Calculated properties

compound & symmetry & case & functional & remark & average Fermi velocity [×10⁵ m/s] \\
\hline
NiAs2 & Pbca & r2SCAN structure, axes a < b < c & r2SCAN with spin–orbit coupling & - & 3.95 \\
Ta3S2 & Aem2 & r2SCAN structure, axes c < a < b & LAK & its Fermi surface is small, so slight doping could change this greatly & 1.87 \\